triclinic C12H8Cl2N2O4S (P-1) was studied in r2SCAN+rVV10, where its hole mass (along b) equals 7.3 m_e.
rhombohedral Li4GaRh3O8 (R-3m) was studied in r²SCAN, where its volume equals 9.3 Å³/atom.
Within HSE06, trigonal Sr(SH)2 (P-3m1) is found to have a calculated band gap of 4.56 eV.
Within r²SCAN, tetragonal YSnS (P4/nmm) is found to have an interband ε2 (0.5 eV) of 3.9, an interband ε2 (0.75 eV) of 2.0, an interband ε2 (1 eV) of 1.5, an interband ε2 (1.25 eV) of 2.9, an interband ε2 (1.5 eV) of 8.0 and an interband ε2 (2 eV) of 4.0.
orthorhombic AgAuZn14 (Amm2) was studied in r²SCAN, where its mean Bader charge (Ag) equals -0.23 e, its mean Bader charge (Au) equals -0.80 e and its mean Bader charge (Zn) equals 0.07 e.
trigonal Mg6Rh2Pt (P-3m1) was studied in r²SCAN, where its formation energy equals -0.48 eV/atom.
Within r²SCAN, monoclinic La2CdPtO6 (P2_1/c) is found to have a field gradient Vzz (La) of -12.4 ×10²¹ V/m², a field gradient's asymmetry (La) of 0.27, a quadrupole coupling size (La) of 61.8 MHz, a highest NQR line (La) of 13.1 MHz, a field gradient Vzz (Cd) of -2.44 ×10²¹ V/m² and a field gradient's asymmetry (Cd) of 0.65.
Within r2SCAN with spin–orbit coupling, tetragonal C2H3InO5 (I-42d) is found to have a valence spin splitting of 0.00 meV and a conduction spin splitting of 0.00 meV.
Within r2SCAN+rVV10, monoclinic ZrTiS4 (P2/m) is found to have an elastic constant (C44) of 11.6 GPa, an elastic constant (C55) of 11.6 GPa, an elastic constant (C66) of 59.3 GPa, an elastic constant (C15) of 3.2 GPa, an elastic constant (C25) of -3.1 GPa and an elastic constant (C35) of 0.0 GPa.
VRh4Zn2Ge (P4/mmm) was studied in r²SCAN, where its plasma frequency equals 2.17 eV, its rms Fermi velocity equals 2.98 ×10⁵ m/s, its resistivity times mean free path equals 34.1 ×10⁻¹⁶ Ω m², its lowest plasma frequency equals 2.07 eV, its highest plasma frequency equals 2.22 eV and its resistivity times mean free path along best axis equals 33.1 ×10⁻¹⁶ Ω m².
tetragonal LaScAg (P4/nmm) was studied in r²SCAN, where its unscreened plasma energy of free electrons equals 3.29 eV, its least unscreened plasma energy over polarisations equals 2.92 eV, its lowest plasmon equals 6.20 eV, its plasmonic quality −ε1/ε2 at 633 nm equals 0.28, its sunlight absorbed by an opaque piece equals 43 % and its daylight through a 10 nm film equals 27 %.
orthorhombic LaNi4Al (Cmmm) was studied in r²SCAN, where its width of hyperbolic range equals 0.00 eV and its mean interband ε2 from 800 to 2500 nm equals 50.